At the r2SCAN meta-GGA level, Ti2Al2BaO8 in #147 shows an average self-force constant of Ba of 70 N/m, an average self-force constant of Al of 443 N/m, an average self-force constant of Ti of 610 N/m and an average self-force constant of O of 262 N/m.

At the r²SCAN+rVV10 level, GeTe2 in I-42d shows an average self-force constant of Ge of 161 N/m and an average self-force constant of Te of 93 N/m.

According to r²SCAN+U, MnOF2 in #14 has an average self-force constant of Mn of 192 N/m, an average self-force constant of O of 324 N/m and an average self-force constant of F of 90 N/m.

At the r²SCAN+rVV10 level, Al2Mg3Se6 in #146 shows an average self-force constant of Mg of 105 N/m, an average self-force constant of Al of 165 N/m and an average self-force constant of Se of 125 N/m.

At the r2SCAN meta-GGA level, CrEuO4 in #141 shows an average self-force constant of Eu of 132 N/m, an average self-force constant of Cr of 862 N/m and an average self-force constant of O of 216 N/m.

According to r²SCAN+rVV10, Fr2AgCmCl6 in #225 has an average self-force constant of Fr of 20 N/m, an average self-force constant of Ag of 41 N/m, a mean self-force constant of the Cm atoms of 166 N/m and an average self-force constant of Cl of 51 N/m.

According to r²SCAN+rVV10, Ag2SnTeS2 in Cmc21 has an average self-force constant of Ag of 47 N/m, an average self-force constant of Sn of 184 N/m, an average self-force constant of Te of 102 N/m and an average self-force constant of S of 123 N/m.

At the r2SCAN meta-GGA level, IrSrP in #198 shows an average self-force constant of Sr of 75 N/m, an average self-force constant of Ir of 216 N/m and an average self-force constant of P of 208 N/m.

At the r²SCAN+rVV10 level, Ca2Ba2Sb2O in #139 shows an average self-force constant of Ba of 65 N/m, an average self-force constant of Ca of 82 N/m, an average self-force constant of Sb of 77 N/m and an average self-force constant of O of 69 N/m.

According to r2SCAN meta-GGA, InCuLa2S5 in #62 has an average self-force constant of La of 117 N/m, an average self-force constant of Cu of 60 N/m, an average self-force constant of In of 112 N/m and an average self-force constant of S of 105 N/m.

At the r2SCAN meta-GGA level, PtZnSr3O6 in #167 shows an average self-force constant of Sr of 124 N/m, an average self-force constant of Zn of 106 N/m, an average self-force constant of Pt of 717 N/m and an average self-force constant of O of 168 N/m.

At the r²SCAN+U level, Mn2Ba2O5 in #74 shows an average self-force constant of Ba of 115 N/m, an average self-force constant of Mn of 255 N/m and an average self-force constant of O of 106 N/m.

According to r2SCAN meta-GGA, SnCoRh2 in #139 has an average self-force constant of Rh of 150 N/m, an average self-force constant of Co of 108 N/m and an average self-force constant of Sn of 198 N/m.

According to r2SCAN meta-GGA, PuB2H8 in #166 has an average self-force constant of Pu of 62 N/m, an average self-force constant of B of 471 N/m and an average self-force constant of H of 135 N/m.

At the r²SCAN+U level, monoclinic CoBa2Si2O7 shows an average self-force constant of Ba of 97 N/m, an average self-force constant of Co of 207 N/m, an average self-force constant of Si of 730 N/m and an average self-force constant of O of 278 N/m.

According to r2SCAN meta-GGA, Li2BeH4 in P21/c has an average self-force constant of Li of 43 N/m, an average self-force constant of Be of 240 N/m and an average self-force constant of H of 83 N/m.